Simulation summary

## bare Ru(0001), reaction Ru(EtCp)2 → C14H17Ru* + H* (by C-H scission; Ru(EtCp)2 = bis(ethylcyclopentadienyl)ruthenium) at a full inhibitor layer of 1-octanethiol (bound by OctSH → C8H17S* + ½ H2; 5.7 per nm²), less one molecule per cell,, 1.57 nm² cell, gas at 10 Pa
transition-state theory on r2SCAN+rVV10 results
remark: not checked against measurements; an unconfirmed saddle; assumes that the H is carried off; the reference layer relaxed to a lower form; with estimated vibrations
base-10 logarithm of the per-site net rate in s⁻¹ at 150 °C, assuming no competing reactions: -12.0
base-10 logarithm of the per-site net rate in s⁻¹ at 250 °C, assuming no competing reactions: -10.0
base-10 logarithm of the per-site net rate in s⁻¹ at 350 °C, assuming no competing reactions: -8.6

## a-HfO2 (6.7 OH/nm²), reaction Hf(NMe2)4 → HfC8H24N4(H)* (in which the surface's O-H bond parts, with what it took from the surface in brackets; Hf(NMe2)4 = tetrakis(dimethylamido)hafnium) at a full inhibitor layer of imidazole (bound by imidazole + OH* → C3H3N2* + H2O; 3.3 per nm²), at a gas pressure of 10 Pa, in a 1.19 nm² simulation cell
transition-state theory on r2SCAN+rVV10 results
remark: not checked against measurements; from a constrained structure, not a true saddle; one patch of a glass that a learned potential made; the product can fall back, so it assumes a further step that takes 1 s; the true top may be higher; with estimated vibrations
base-10 logarithm of the per-site net rate in s⁻¹ at 150 °C, assuming no competing reactions: -0.1
base-10 logarithm of the per-site net rate in s⁻¹ at 250 °C, assuming no competing reactions: -4.1
base-10 logarithm of the per-site net rate in s⁻¹ at 350 °C, assuming no competing reactions: -6.8

## Cu(111) (clean surface), reaction Ru(chd)(CO)3 → Ru(chd)(CO)2* + CO* (Ru(chd)(CO)3 = tricarbonyl(1,3-cyclohexadiene)ruthenium) at a full inhibitor layer of aniline (bound by aniline → C6H6N* + ½ H2; 5.4 per nm²), less one molecule per cell,, at a gas pressure of 10 Pa, in a 1.48 nm² simulation cell
transition-state theory on rev-vdW-DF2//r2SCAN+rVV10 results
remark: not checked against measurements; from a constrained structure, not a true saddle; the final products' energy is unknown; with estimated vibrations
base-10 logarithm of the per-site net rate in s⁻¹ at 150 °C, assuming no competing reactions: -32.7
base-10 logarithm of the per-site net rate in s⁻¹ at 250 °C, assuming no competing reactions: -26.8
base-10 logarithm of the per-site net rate in s⁻¹ at 350 °C, assuming no competing reactions: -22.7

## (101) face of α-cristobalite (SiO2) bearing 4.9 single silanol groups per square nanometer, reaction O-H* + Hf(MeCp)2Me(OMe) → O-Hf(MeCp)2(OMe)* + CH4 (Hf(MeCp)2Me(OMe) = methoxo(methyl)bis(methylcyclopentadienyl)hafnium), at a gas pressure of 10 Pa, in a 1.63 nm² simulation cell
transition-state theory on r2SCAN+rVV10 results
remark: this method missed its lab check on sticking probabilities; an upper limit; with estimated vibrations
base-10 logarithm of the per-site net rate in s⁻¹ at 150 °C, assuming no competing reactions: -1.8
base-10 logarithm of the per-site net rate in s⁻¹ at 250 °C, assuming no competing reactions: -2.4
base-10 logarithm of the per-site net rate in s⁻¹ at 350 °C, assuming no competing reactions: -2.8
base-10 logarithm of the per-site net rate in s⁻¹ at 450 °C, assuming no competing reactions: -3.1

## bare TiN(100), reaction RuO4 → RuO3* + O* at a full inhibitor layer of 1-octanethiol (bound by OctSH → C8H17S* + ½ H2; 5.6 per nm²), less one molecule per cell,, 1.78 nm² cell, gas at 10 Pa
transition-state theory on r2SCAN+rVV10 results
remark: not checked against measurements; from a constrained structure, not a true saddle; the product can fall back, so it assumes a further step that takes 1 s; the reference layer relaxed to a lower form; with estimated vibrations
base-10 logarithm of the per-site net rate in s⁻¹ at 150 °C, assuming no competing reactions: -6.1
base-10 logarithm of the per-site net rate in s⁻¹ at 250 °C, assuming no competing reactions: -4.7
base-10 logarithm of the per-site net rate in s⁻¹ at 350 °C, assuming no competing reactions: -3.8

## W(110) (clean surface), reaction HfCl4 → HfCl3* + Cl* at a full inhibitor layer of acetone (bound by acetone → C3H5O* + ½ H2; 4.7 per nm²), at a gas pressure of 10 Pa, in a 1.48 nm² simulation cell
transition-state theory on rev-vdW-DF2//r2SCAN+rVV10 results
remark: not checked against measurements; from a constrained structure, not a true saddle; the product can fall back, so it assumes a further step that takes 1 s; the top may be a constrained point on the way into the layer; with estimated vibrations
base-10 logarithm of the per-site net rate in s⁻¹ at 150 °C, assuming no competing reactions: -13.0
base-10 logarithm of the per-site net rate in s⁻¹ at 250 °C, assuming no competing reactions: -13.2
base-10 logarithm of the per-site net rate in s⁻¹ at 350 °C, assuming no competing reactions: -13.3